First-principles data

Within B3LYP-D4/C-PCM, the first intermediate in the aqueous cleavage of the Si-Si bond of SiH2(SiH3)-SiH3 (a cluster model of silicon) by HF2⁻ (3 further explicit waters, etchant at 1 mol/L, associative path; at this point: adduct) is found to have a silicon–silicon separation along the bond to the leaving group of 2.344 Å, a silicon–fluorine distance in the new bond of 1.926 Å and an angle between the newly formed bond and the leaving-group bond of 91 °. the first intermediate in the aqueous cleavage of the Si-Si bond of SiH(SiH3)2-SiH3 (a cluster model of silicon) by NH2O⁻ (3 further explicit waters, etchant at 1 mol/L, associative path; at this point: adduct) was studied in B3LYP-D4/C-PCM, where its silicon–silicon separation along the bond to the leaving group equals 2.496 Å, its silicon–oxygen distance in the new bond equals 1.915 Å and its angle between the newly formed bond and the leaving-group bond equals 175 °. Within B3LYP-D4/C-PCM, the transition state in the aqueous oxidation of the Si-Si bond of SiH2(SiH3)-SiH3 (a cluster model of silicon) by H2SO5 (3 further explicit waters, etchant at 1 mol/L, its parts already together, one-step oxidation; at this point: 2 Si-O bonds form, Si-Si breaks, O-O breaks and 2 H transfers) is found to have a silicon–silicon separation along the bond to the leaving group of 2.454 Å, a modulus of the imaginary frequency ω_i of 572 cm-1, a d(Si–O) of the forming bond of 2.620 Å and a forming bond–leaving group bond angle of 48 °. Within B3LYP-D4/C-PCM, the third transition state in the aqueous cleavage of the Si-Si bond of Si(GeH3)(SiH3)(OH)-SiH3 (a cluster model of SiGe) by HF2⁻ (3 further explicit waters, etchant at 1 mol/L, associative path; at this point: 2 H transfers) is found to have a silicon–silicon separation along the bond to the leaving group of 4.126 Å and a modulus of the imaginary frequency ω_i of 326 cm-1.